GGA-PBE gives Zr2PbSrO6 in Pmm2 a mass per unit volume of 6.420 g/cm^3, an average nearest-neighbor distance ⟨d_NN⟩ of 2.162 angstrom, a length of lattice vector a of 4.158 angstrom, a unit cell dimension b of 8.349 angstrom, a c-axis lattice parameter of 4.272 angstrom and a ⟨d⟩ from the Sr site to its 4 NNs of 2.721 angstrom.
GGA-PBE gives Hf2CrMoN4 in P4mm (remark: not the ground state) a mass per unit volume of 10.82 g/cm^3, an average nearest-neighbor distance ⟨d_NN⟩ of 2.136 angstrom, a length of lattice vector a of 3.118 angstrom, a c-axis lattice parameter of 8.852 angstrom and a ⟨d⟩ from the Cr site to its 6 NNs of 2.171 angstrom.
r²SCAN gives ordered PbTe0.5S0.5 in Cm a mass per unit volume of 7.486 g/cm^3, an average nearest-neighbor distance ⟨d_NN⟩ of 2.895 angstrom, a length of lattice vector a of 6.427 angstrom, a unit cell dimension b of 18.74 angstrom, a c-axis lattice parameter of 6.344 angstrom and a conventional unit cell angle β of 90.28 deg.
PBE+D3(BJ) predicts that MoNb3S5Se3 in Pm has a mass per unit volume of 5.564 g/cm^3, an average nearest-neighbor distance ⟨d_NN⟩ of 2.474 angstrom, a length of lattice vector a of 5.733 angstrom, a unit cell dimension b of 3.309 angstrom, a c-axis lattice parameter of 12.14 angstrom and a conventional unit cell angle β of 90.21 deg.